DFT results

With B2GP-PLYP-D3(BJ)//ωB97X-D3(BJ), we obtain for the gas-phase dissociative electron attachment e⁻ + HfCl3(NH2) → HfCl2(NH2)⁻ + Cl (remark: not checked against measurements) a thermochemical threshold energy at 0 K of 4.33 eV. Calculations on an In atom (bonded to 5 O at 2.05 to 2.31 Å) in amorphous InGaZnO4 (cooled at 3 K/ps) (defect-free, quenched sample 1) with HSE06 on r2SCAN geometries (remark: such values missed their lab check, which had only other elements; a learned potential made the glass; the sign means little, as η is near 1) yield a quadrupole coupling C_Q of ¹¹⁵In of -289 MHz. With ωB97X-D3(BJ), we obtain for the gas-phase reaction MoCl5 + B(OH)(OSiH3)2 → Mo(OB(OSiH3)2)Cl4 + HCl (second reactant: a molecular model of boron's hydroxyl; surface modeled: silica) an activation entropy at 298 K and 1 bar (from separated reactants, doublet path) of -188.5 J/(mol K) and a zero-point contribution to the activation enthalpy (from separated reactants, doublet path) of -12.3 kJ/mol. Calculations on a Zn atom (neighbours O at 1.97, 1.98 and 1.98 Å; H at 1.59 Å; nearest metal Zn at 2.84 Å; 1.59 Å from the defect) at an O vacancy holding one H (charge -1; as H on metal; the missing O was bonded to 2 In and 2 Zn; nearest metals In at 1.6 Å, In at 1.9 Å, In at 2.5 Å, Zn at 2.5 Å and Zn at 2.8 Å) in a-In–Ga–Zn–O with cation ratio In:Ga:Zn = 5:1:6 with r2SCAN ΔSCF (remark: not checked against measurements; a learned potential made the glass; it may ionize in a larger cell; metals trap two of the electrons, and in HSE06 such forms are almost never as stable as charge +1; includes a lasting rearrangement of the glass; without the cell's charged background, about 0.2 eV higher per unit of positive charge) yield a core-level Zn 2p binding-energy shift (relative to its element's mean in the defect-free film) of -0.06 eV. With ωB97M-V//r2SCAN+rVV10, we obtain for the reaction O-MoCl4* + H2O → O-MoCl3(OH)* + HCl (co-reactant's ligand exchange; following O-H* + MoCl5 → O-MoCl4* + HCl; the grafted Mo is bonded to two O of the surface) on hydroxylated monoclinic HfO2(-111) surface with terminal and bridging OH densities of 2.3 and 2.3 nm⁻², respectively (lateral cell area of 1.31 nm²) (remark: r2SCAN+rVV10 missed its lab check on barriers; a higher saddle may lie on the way; the barrier may be largely the molecule's release from another site) an activation barrier (from the adsorbed state) of 2.09 eV, a transition-state energy (relative to the separated reactants) of 0.77 eV and a reverse barrier (from the adsorbed products) of 0.63 eV. With GGA-PBEsol, we obtain for Mo substituting for Si at the (112)[1-10] symmetric tilt grain boundary in C11b MoSi2 (one antisite atom per 0.82 nm²) (remark: not checked against measurements; the antisite atom relaxes over 1 Å off that site) a segregation energy from a substitutional site in bulk MoSi2 (negative if bound) (most stable site) of -2.72 eV. Calculations on SiH3Cl + SiH4 → Si2H6 + HCl (silylation, gas phase) with PBE0-D3(BJ)//ωB97X-D3(BJ) (remark: not checked against measurements) yield an activation enthalpy at 298 K (from separated reactants, singlet path) of 214.9 kJ/mol. Calculations on CH2NH(ads) → CHNH(ads) + H(ads) on Si-terminated C54-phase TiSi2(111) with harmonic transition-state theory on r2SCAN+rVV10//rev-vdW-DF2 (remark: the same calculation in rev-vdW-DF2 missed its lab check on barriers) yield a log10 of the forward rate constant in s⁻¹ (200 °C) of 4.7, a log10 of the forward rate constant in s⁻¹ (300 °C) of 6.1, a log10 of the forward rate constant in s⁻¹ (400 °C) of 7.1, a log10 of the backward rate constant in s⁻¹ (300 °C, per site at unit coverages) of 6.7 and a log10 of the reaction probability per collision from the gas (300 °C) of 0.0. Calculations on an In atom (bonded to 5 O at 2.09 to 2.19 Å) in indium zinc oxide (amorphous, 5 In per 1 Zn) (defect-free quenched configuration #2) with HSE06 on r2SCAN geometries (remark: such values missed their lab check, which had only other elements; a learned potential made the glass) yield a quadrupole coupling C_Q of ¹¹⁵In of 250 MHz. Calculations on RhYGe in Pnma (r2SCAN-optimized geometry with lattice parameters b < a < c) with HSE06 + Boltzmann transport with a constant mean free path (remark: the same calculation in r2SCAN missed its lab check) yield an ordinary weak-field Hall coefficient at 295 K (negative if electron-like) (field along a) of 3.26 ×10⁻¹⁰ m³/C, an ordinary weak-field Hall coefficient at 295 K (negative if electron-like) (field along b) of 2.39 ×10⁻¹⁰ m³/C, an ordinary weak-field Hall coefficient at 295 K (negative if electron-like) (field along c) of -5.59 ×10⁻¹⁰ m³/C and an ordinary weak-field Hall coefficient at 295 K (negative if electron-like) (averaged over directions) of 0.021 ×10⁻¹⁰ m³/C. With ωB97X-D3(BJ), we obtain for gaseous Mg(OH)(OiPr)⁺ (doublet, cation of: hydroxo(isopropoxo)magnesium) a Hirshfeld charge on the Mg atom of 0.94 e, a Hirshfeld charge on the hydroxo ligand of -0.34 e, a Hirshfeld charge on the isopropoxo ligand of 0.40 e, a Hirshfeld spin population on the Mg atom of 0.02, a Hirshfeld spin population on the hydroxo ligand of 0.00 and a Hirshfeld spin population on the isopropoxo ligand of 0.98. With HSE06-D3(BJ) on r2SCAN+rVV10 geometries, we obtain for an antiparallel bilayer of Bi2Se3 on InSe in AbbA AcBaC stacking (sites lettered from the bottom, anions in capitals, strained to a common lattice) (remark: not checked against measurements; rough at this method's coarser settings) an electrostatic potential step (vacuum above minus below) of -36.0 mV.